DFT results

Calculations on the reaction BuPO3H2 → PC4H11O2* + O* (BuPO3H2 = butylphosphonic acid) on bare Mo(110) slab (cell footprint 1.12 nm²) with rev-vdW-DF2//r2SCAN+rVV10 (remark: r2SCAN+rVV10 missed its lab check on barriers) yield an activation barrier (from the adsorbed state) of 0.72 eV and a transition-state energy (relative to the separated reactants) of -1.03 eV.
With r2SCAN+rVV10, we obtain for the reaction H2O(g) → OH* + H* (dissociative adsorption) at two bonded surface atoms (bare Si and bare Si) on otherwise H-covered Si(110) (1.25 nm² cell) (remark: this method missed its lab check on barriers) an activation barrier (from the adsorbed state) of 0.52 eV, a transition-state energy (relative to the separated reactants) of -0.44 eV and a reverse barrier of 2.47 eV.
With optB88-vdW//r2SCAN+rVV10, we obtain for the reaction acetone → C3H6O* (in which the surface's O-Si bond parts) on amorphous SiO2 with 4.1 OH per nm² (1.45 nm² cell) (remark: r2SCAN+rVV10 missed its lab check on barriers; one patch of a glass that a learned potential made; the slab has a lower form) an activation barrier (from the adsorbed state) of 2.06 eV and a transition-state energy (relative to the separated reactants) of 0.77 eV.
Calculations on the etch step HF(g) → F (on 1 Hf) + H (on 1 O) (HF splitting its H-F bond, starting over Hf and O) on amorphous HfO$_2$ surface with an OH density of 6.7 nm⁻² (simulation cell with a 1.19 nm² cross-section parallel to the surface) with r2SCAN+rVV10 (remark: not checked against measurements; one patch of a glass that a learned potential made) yield an activation barrier (from the adsorbed state) of 0.17 eV, a transition-state energy (relative to the separated reactants) of -0.71 eV and a reverse barrier of 0.40 eV.
Calculations on the reaction Et2S → C4H9S* + H* (by C-H scission; Et2S = diethyl sulfide) on bare W(110) (1.13 nm² cell) with RPBE//r2SCAN+rVV10 (remark: r2SCAN+rVV10 missed its lab check on barriers) yield an activation barrier (from the adsorbed state) of 0.85 eV and a transition-state energy (relative to the separated reactants) of -0.16 eV.
With HSE06-D3(BJ)//r2SCAN+rVV10, we obtain for the reaction O-H* + MoCl5 → O-MoCl4* + HCl at a full inhibitor layer of acetylacetone (enol) (bound by Hacac + OH* → C5H7O2* + H2O; 3.0 per nm²) on hydroxylated monoclinic ZrO$_2$(-111) with 4.5 bridging OH nm⁻² (cell footprint 1.33 nm²) (remark: not checked against measurements; an unconfirmed saddle; the adsorbed precursor is ionized, so this holds only at about one per cell) an activation barrier (from the adsorbed state) of 1.71 eV.
With rev-vdW-DF2//r2SCAN+rVV10, we obtain for the reaction RuO4 → RuO3* + O* at a full inhibitor layer of HCOOH (bound by HCOOH → CHO2* + ½ H2; 5.6 per nm²) on clean TiN(100) (cell footprint 1.78 nm²) (remark: not checked against measurements; its electronic state is in doubt; the adsorbed precursor is ionized, so this holds only at about one per cell) an activation barrier (from the adsorbed state) of 1.02 eV.
With rev-vdW-DF2//r2SCAN+rVV10, we obtain for the reaction N-H* + RuCp2 → N-Ru(C5H5)* + CpH (RuCp2 = bis(cyclopentadienyl)ruthenium) on OH- and NH-terminated β-Si$_3$N$_4$(0001) (6.0 OH/nm², 6.0 NH/nm²) (cell footprint 1.50 nm²) (remark: r2SCAN+rVV10 missed its lab check on barriers; a higher saddle may lie on the way; a lower path may exist; a structure isn't fully relaxed; the slab has a lower form) an activation barrier (from the adsorbed state) of 2.75 eV and a transition-state energy (relative to the separated reactants) of 2.20 eV.
Calculations on the reaction C4H10O3P* + H2 → BuPO3H2 + H* at a full inhibitor layer of butylphosphonic acid (bound by BuPO3H2 + OH* → PC4H10O3* + H2O; 4.7 per nm²) on amorphous Ta$_2$O$_5$ surface with an OH density of 4.7 nm⁻² (cell footprint 1.27 nm²) with ωB97M-V//r2SCAN+rVV10 (remark: r2SCAN+rVV10 missed its lab check on layers' densities and losses; one patch of a glass that a learned potential made; the reference surface relaxed to a lower form; the slab has a lower form) yield an activation barrier (from the adsorbed state) of 1.11 eV, a transition-state energy (relative to the separated reactants) of 0.92 eV, a reaction energy (from the separated reactants to the adsorbed products) of 0.75 eV, a reaction energy (from the separated reactants to the separated products) of 2.77 eV and a desorption energy of the gaseous product of 2.02 eV.
With r2SCAN+rVV10, we obtain for the reaction Cl* + H* → HCl(g) (recombinative desorption) at neighbouring atoms of two dimers in one row (Ge-Cl and Ge-H) on Ge(001)-(2×1):H surface, apart from the reacting sites (cell cross-section 2.56 nm² parallel to the surface) (remark: this method missed its lab check on barriers; no saddle was found) an activation barrier of 2.36 eV.
With HSE06-D3(BJ)//r2SCAN+rVV10, we obtain for the reaction GeH3* → GeH2* + H* (decomposition of an adsorbed fragment; the group's H moves to a surface Si atom that is two bonds from its site, and its Ge atom bonds to a surface Si atom that is three or more bonds from its site) at the two atoms of one dimer (Si-GeH3 and Si-H) on Si(001)-2×1 surface with a single subsurface Ge atom beneath the reactive site, otherwise clean (cell cross-section 2.36 nm² parallel to the surface) (remark: r2SCAN+rVV10 missed its lab check on barriers; a lower path may exist; other bonds change too; the saddle covers only part of the step; the saddle may be that of another motion) an activation barrier of 1.19 eV.
With r2SCAN+rVV10, we obtain for the reaction Hhfac → hfac* + H* (by O-H scission; Hhfac = hexafluoroacetylacetone (enol)) on bare Cu(111) (0.88 nm² cell) (remark: this method missed its lab check on barriers) an activation barrier (from the adsorbed state) of 0.84 eV and a transition-state energy (relative to the separated reactants) of 0.01 eV.
Calculations on the reaction 2 As (top layer) → As2(g) + a dimer vacancy (desorption of a group V dimer) at the two atoms of one dimer (bare As and bare As) on clean GaAs(001)-c(4×4)β, strained by +3.0% in its plane (dimer located midway along its block, lateral cell area 1.35 nm²) with HSE06-D3(BJ)//r2SCAN+rVV10 (remark: not checked against measurements; for the first to leave a perfect terrace; no saddle was found) yield an activation barrier of 4.95 eV.
With r2SCAN+rVV10, we obtain for the reaction Br* + H* → HBr (ligand's removal by adsorbed hydrogen; following HBr → Br* + H*) on bare Rh(111) (0.99 nm² cell) (remark: not checked against measurements; r2SCAN+rVV10's magnetism here may be an artefact; the products lie above the transition state; the saddle covers only part of the step) an activation barrier of 0.16 eV and an overall barrier (largest rise from any state to a later one, desorption included) of 2.54 eV.
Calculations on the reaction MoCl5 → MoCl4* + Cl* at a full inhibitor layer of 3-hexyne (bound by hexyne → C6H9* + ½ H2; 3.2 per nm²) on bare Ru(0001) slab (cell footprint 1.57 nm²) with rev-vdW-DF2//r2SCAN+rVV10 (remark: not checked against measurements; an unconfirmed saddle; the adsorbed precursor is ionized, so this holds only at about one per cell) yield an activation barrier (from the adsorbed state) of 0.74 eV.
With r2SCAN+rVV10, we obtain for the etch step *CoCl2 + *Cl → CoCl3(g) (the Co is an adatom, and takes Cl from the terrace) on Co(0001) with its terrace covered by 7.1 Cl per nm² (simulation cell with a 0.84 nm² cross-section parallel to the surface) (remark: not checked against measurements) an activation barrier (from the start of the path) of 0.05 eV and a reverse barrier (from the adsorbed products) of 0.18 eV.
With optB88-vdW//r2SCAN+rVV10, we obtain for the reaction Ru(tmm)(CO)3 → Ru(tmm)(CO)2* + CO* (and then CO leaves to the gas; Ru(tmm)(CO)3 = tricarbonyl(trimethylenemethane)ruthenium) on disordered RuO2 layer on Ru(0001), with 3.8 OH per nm² (a model of ruthenium's native oxide) (1.57 nm² cell) (remark: r2SCAN+rVV10 missed its lab check on barriers; includes a change of the surface's moments; its electronic state is in doubt; one patch of a glass that a learned potential made; the adsorbed molecule has a nearly broken bond) an activation barrier (from the adsorbed state) of 1.01 eV.
With RPBE//r2SCAN+rVV10, we obtain for the etch step *Al + *OH + HBr(g) → *Al-Br + H2O(g) (HBr turning OH into H2O) on AlN(10-10), with one OH on each top Al and one H on each top N (0.93 nm² cell) (remark: not checked against measurements; a barrierless path may exist; a higher saddle may lie on the way; the saddle covers only a later part of the step; the surface is metastable, as it has a lower form) an activation barrier (from the start of the path) of 0.85 eV and a transition-state energy (relative to the separated reactants) of 0.63 eV.
Calculations on the reaction F* + H* → HF(g) (recombinative desorption) at two neighbouring atoms of a step's edge (C-F and C-H) on otherwise H-terminated 4H-SiC(0001) with bilayer steps (cell cross-section 2.62 nm² parallel to the surface) with RPBE//r2SCAN+rVV10 (remark: r2SCAN+rVV10 missed its lab check on barriers; a higher saddle may lie on the way; a spin crossing wasn't calculated; other bonds change too; the surface rearranged as it relaxed) yield an activation barrier of 2.93 eV.
With r2SCAN+rVV10, we obtain for the etch step HBr(g) → Br (on 1 Pt) + H (on 1 O) (HBr splitting its H-Br bond, starting over Pt and O) on Pt(111), with a quarter layer of O in fcc hollows (2×2) (simulation cell with a 1.07 nm² cross-section parallel to the surface) (remark: not checked against measurements; no saddle was found) an activation barrier (from the start of the path) of 0.00 eV.
Calculations on the reaction Si-C + HCl → Si-Cl + H-C of one molecule with one Si-C bond in hydrogenated amorphous SiCN with 39 atomic percent hydrogen (simulated as Si$_{36}$N$_{22}$C$_{28}$H$_{54}$) (at the bond giving the lowest saddle point located) with rev-vdW-DF2 on r2SCAN+rVV10 geometries (remark: barely checked against measurements; the glass is a bond-switching model; probably about 0.2 eV too low, to judge by coupled cluster on molecules; the molecule may have easier ways to react) yield an activation barrier (from the molecule's lowest state beside the bond) of 0.29 eV.
With HSE06-D3(BJ)//r2SCAN+rVV10, we obtain for the reaction SiH3* + H* → SiH4(g) (recombinative desorption) at an adatom and the nearest rest atom (N-SiH3 and Ga-H) on otherwise H-covered GaN(0001)-2×2 with N adatoms (1.05 nm² cell) (remark: r2SCAN+rVV10 missed its lab check on barriers) an activation barrier of 3.09 eV, a reverse barrier (from the adsorbed products) of 0.00 eV and an overall barrier (largest rise from any state to a later one, desorption included) of 3.70 eV.
Calculations on the reaction O-H* + Ru(EtCp)(NC4H4) → O-Ru(EtCp)* + pyrrole (Ru(EtCp)(NC4H4) = (ethylcyclopentadienyl)(pyrrolyl)ruthenium) on Cu$_2$O(100) with 5.6×10¹⁴ cm⁻² bridging OH (copper native oxide model) (cell footprint 1.43 nm²) with r2SCAN+rVV10 (remark: this method missed its lab check on barriers; a higher saddle may lie on the way) yield an activation barrier (from the adsorbed state) of 1.32 eV and a transition-state energy (relative to the separated reactants) of 0.15 eV.
With r2SCAN+rVV10, we obtain for the reaction N (adatom) + Si (top layer) → N (top layer) + Si (adatom) (an adatom's exchange into the top layer) on clean Si(001)-(2×1) under −3.0% biaxial strain (cell cross-section 2.22 nm² parallel to the surface) (remark: not checked against measurements) an activation barrier of 1.00 eV and a reverse barrier of 0.97 eV.
With rev-vdW-DF2//r2SCAN+rVV10, we obtain for the reaction Sb (adatom) + As (top layer) → Sb (top layer) + As (adatom) (an adatom's exchange into the top layer) on unpassivated clean AlAs(110) surface (cell cross-section 1.36 nm² parallel to the surface) (remark: not checked against measurements; a lower path may exist) an activation barrier of 1.30 eV and a reverse barrier of 0.75 eV.
Calculations on the reaction Sn (second layer) + Si (top layer) → Sn (top layer) + Si (second layer) (direct exchange between the top two layers; the two bonded atoms swap places directly, with no adatom or vacancy to help) on H-terminated Si(001)-(2×1) under +1.5% in-plane strain (cell cross-section 2.44 nm² parallel to the surface) with HSE06-D3(BJ)//r2SCAN+rVV10 (remark: not checked against measurements) yield an activation barrier of 2.95 eV and a reverse barrier of 2.84 eV.
Calculations on the reaction Si (adatom) + Al (top layer) → Si (top layer) + Al (adatom) (an adatom's exchange into the top layer) on unpassivated clean AlN(11-20) surface (cell cross-section 1.07 nm² parallel to the surface) with RPBE//r2SCAN+rVV10 (remark: not checked against measurements; its electronic state is in doubt) yield an activation barrier of 1.58 eV and a reverse barrier of 1.94 eV.
Calculations on the reaction acetone → acetone* (bound by its C and its O) on amorphous Al$_2$O$_3$ surface with an OH density of 7.2 nm⁻² (cell footprint 1.11 nm²) with optB88-vdW//r2SCAN+rVV10 (remark: r2SCAN+rVV10 missed its lab check on barriers; a lower path may exist; includes a surface proton's move; one patch of a glass that a learned potential made; the slab has a lower form) yield an activation barrier (from the adsorbed state) of 1.13 eV.
With r2SCAN+rVV10, we obtain for the reaction OH* + CF3COOH → O2CCF3* + H2O (surface group's replacement) on hydroxylated rutile SnO2(110), with 4.7 terminal OH and 4.7 bridging OH per nm² (1.29 nm² cell) (remark: not checked against measurements; sensitive to the slab's thickness) an activation barrier (from the adsorbed state) of 0.88 eV, a transition-state energy (relative to the separated reactants) of -0.01 eV and a reverse barrier (from the adsorbed products) of 0.81 eV.